Calculated properties

When orthorhombic CaMg3CdO5 in Imm2, No. 44 is calculated with PBEsol, the mean distance from Ca to its 6 nearest neighbours is 2.274 Å.
We ran PBE+D3(BJ) on the (010) surface of CaF2 in Pnma (3.6 Å film) (remark: doubtful: it includes the strain energy of another functional's geometry) and found that its surface energy is 0.4 J/m². As measured, CaF2 (Fm-3m) has a surface energy of 0.45 J/m² (298 K).
When a neutral vacancy on the Pd sublattice (V_Pd) in cubic PdSe2 in Pa-3, No. 205 (24-atom cell) is calculated with optB86b-vdW, the density of states within about 0.4 eV of the Fermi level is 0.576 states/eV per atom.
We ran HSE06@PBE on the (110) surface of zinc-blende SnC in F-43m (3.6 Å film, hydrogen-capped) and found that its calculated smallest direct gap is 4.152 eV.
When Sn substituting for P (next to 3 Al and 1 In) in InAl3P2As2 in Pm (under +2.4% of biaxial strain in the (001) plane ({0001} on the underlying hexagonal axes), 1 in 8) is calculated with PBE, the substitution energy is 2.0 eV.
When YScCl6 in R3 is calculated with HSE06, the calculated smallest direct gap is 5.691 eV.
We ran PBE on Ge on the As site (Ge_As) in tetragonal Mn2As in P4/nmm, No. 129 (1 in 8) and found that its density of states within about 0.4 eV of the Fermi level is 0.680 states/eV per atom, its spin polarisation near the Fermi level is -26.32 %, its net spin moment of the cell is 40.66 μB and its largest spin moment on one atom is 3.077 μB.
When a (100)-oriented surface of γ-TaNO (18.6 Å film) is calculated with HSE06@PBE, the ionization potential is 7.6 eV.
When a neutral N vacancy in WC-type NbN in P-6m2 (54-atom cell) is calculated with PBE, the mean outward shift of the defect site's first shell of neighbours is 0.015 Å and the largest shift of a host atom is 0.018 Å.
We ran rev-vdW-DF2 on Sb on the Se site (Sb_Se) (next to 3 Pt) in trigonal HfPtSe4 in P-3m1, No. 164 (6.25% Sb) and found that its density of states within about 0.4 eV of the Fermi level is 0.310 states/eV per atom.
When a (010)-oriented surface of orthorhombic Y2O3 in Pccn, No. 56 (6.1 Å film) is calculated with r2SCAN, the ionization potential is 5.9 eV.
We ran PET-OMat-S (machine-learned potential) on Bi on the Te site (Bi_Te) in trigonal HfTe2 in P-3m1, No. 164 (1 in 18) (remark: doubtful: it includes the strain energy of another functional's geometry) and found that its substitution energy is 1.6 eV.
We ran r2SCAN on Nb substituting for W in TaWCo6 in P4/mmm (1 in 4) and found that its density of states within about 0.4 eV of the Fermi level is 0.776 states/eV per atom.
When the (101) surface of CoNiSi4 in P4/mmm (6.2 Å film) is calculated with PBEsol, the mean distance to the nearest neighbour is 2.276 Å, the distance between the film's outermost nuclei is 4.444 Å and the shortest distance between two atoms is 2.253 Å.
We ran r2SCAN on Zr on the Ta site (Zr_Ta) in orthorhombic AgTaS3 in Cmcm, No. 63 (1 in 6) (remark: doubtful) and found that its density of states within about 0.4 eV of the Fermi level is 0.139 states/eV per atom.
We ran AM05 on a (100)-oriented film of TiAl4 (about 11 Å thick ({210} on the underlying cubic axes), with Ru for the outermost Al) and found that its work function is 4.0 eV.